Computed values

## amorphous HfO2 with 6.7 OH per nm², reaction O-H* + HfCl4 → O-HfCl3* + HCl at a full inhibitor layer of 1,2-ethanedithiol (bound by ethanedithiol + OH* → C2H5S2* + H2O; 3.3 per nm²), 1.19 nm² cell, gas at 10 Pa
transition-state theory on ωB97M-V//r2SCAN+rVV10 results
remark: not checked against measurements; an unconfirmed saddle; one patch of a glass that a learned potential made; with estimated vibrations
decadic logarithm of the rate coefficient in s⁻¹ for reaction out of the adsorbed state at 250 °C: 2.0

## clean TiN(100), reaction [C6H3N3]H* + RuO4 → [C6H3N3]ORuO2(OH)* at a full inhibitor layer of benzotriazole (bound by benzotriazole → C6H4N3* + ½ H2; 5.0 per nm²), less one molecule per cell,, 1.78 nm² cell, gas at 10 Pa
transition-state theory on optB88-vdW//r2SCAN+rVV10 results
remark: not checked against measurements; the adsorbed precursor is ionized, so this holds only at about one per cell; with estimated vibrations
decadic logarithm of the rate coefficient in s⁻¹ for reaction out of the adsorbed state at 250 °C: 2.0

## bare Cu(111), reaction Si(NCO)4 → Si(NCO)3* + NCO* at a full inhibitor layer of butanethiol (bound by BuSH → C4H9S* + ½ H2; 6.1 per nm²), less one molecule per cell,, 1.48 nm² cell, gas at 10 Pa
transition-state theory on rev-vdW-DF2//r2SCAN+rVV10 results
remark: not checked against measurements; a higher saddle may lie on the way; from a constrained structure, not a true saddle; with estimated vibrations
decadic logarithm of the rate coefficient in s⁻¹ for reaction out of the adsorbed state at 250 °C: -16.5

## W (110), bare, reaction Hf(NMe2)4 → Hf(NMe2)3* + NMe2* (Hf(NMe2)4 = tetrakis(dimethylamido)hafnium) at a full inhibitor layer of aniline (bound by aniline → C6H6N* + ½ H2; 2.7 per nm²), less one molecule per cell,, 1.48 nm² cell, gas at 10 Pa
transition-state theory on rev-vdW-DF2//r2SCAN+rVV10 results
remark: not checked against measurements; from a constrained structure, not a true saddle; with estimated vibrations
decadic logarithm of the rate coefficient in s⁻¹ for reaction out of the adsorbed state at 250 °C: -4.9

## a-SiO2 with a surface OH coverage of 4.1 per nm², reaction O-[C3H9Si]* + ZrCp(NMe2)3 → O-Zr(C5H5)(NMe2)2* + [C3H9Si]NMe2 (ZrCp(NMe2)3 = (cyclopentadienyl)tris(dimethylamido)zirconium) at a full inhibitor layer of (dimethylamino)trimethylsilane (bound by SiMe3(NMe2) + H* → SiC3H9* + C2H7N; 2.8 per nm²), less one molecule per cell,, 1.45 nm² cell, gas at 10 Pa
transition-state theory on rev-vdW-DF2//r2SCAN+rVV10 results
remark: not checked against measurements; a higher saddle may lie on the way; from a constrained structure, not a true saddle; one patch of a glass that a learned potential made; the slab has a lower form; with estimated vibrations
decadic logarithm of the rate coefficient in s⁻¹ for reaction out of the adsorbed state at 250 °C: -16.1

## Ru (0001), bare, reaction Al(iBu)3 → Al(iBu)2* + iBu* (Al(iBu)3 = triisobutylaluminium) at a full inhibitor layer of butanethiol (bound by BuSH → C4H9S* + ½ H2; 5.7 per nm²), 1.57 nm² cell, gas at 10 Pa
transition-state theory on optB88-vdW//r2SCAN+rVV10 results
remark: not checked against measurements; a surface atom is drawn up, over an unknown barrier; from a constrained structure, not a true saddle; the top may be a constrained point on the way into the layer; with estimated vibrations
decadic logarithm of the rate coefficient in s⁻¹ for reaction out of the adsorbed state at 250 °C: -55.1